formula, case, method, remark, vertical charge transition level above the Ge VBM (charge +1 → 0) [eV], "E(q = 0, geometry of q = +1) − E(q = 0, relaxed geometry) [eV]", ΔQ (+1/0) [amu^½ Å]
"germanium dangling bond with two Ge neighbors and one O neighbor, near the interface between Ge(001) and GeO2", 0.8 Å into the Ge from interface 1, hybrid DFT (HSE06), one site in one model; one charge is only metastable; this method failed its lab check on Si and SiC, 0.42, 0.46, 5.6